Calculated properties

[one-shot HSE06 on r²SCAN+rVV10 orbitals and geometries] a free-standing (0001) film of 7 cation layers cut from α (corundum, R-3c) Al2O3, indexed on a 4.8 × 4.8 × 13.0 Å cell, 2×2 cell, bare, doped with 1 Sc for Al per 78 Å² cell, dopants in the outermost cation layer (remark: the same calculation in r2SCAN+rVV10 missed its lab check): segregation energy from the film center, negative if favorable = -0.493 eV per Sc
[r²SCAN+rVV10] vacuum-separated Hf0.5Zr0.5O2 (001) slab containing 6 cation layers and constructed from the monoclinic structure (space group P21/c), Hf/Zr planar ordering, 2×1 surface supercell, bare, 2 Sc_Hf and 1 V_O per 53 Å² cell, dopants in the second cation layer at the face that was at the lower vacuum level before doping (remark: this method missed its lab check): segregation energy from the film center, negative if favorable = -0.083 eV per Sc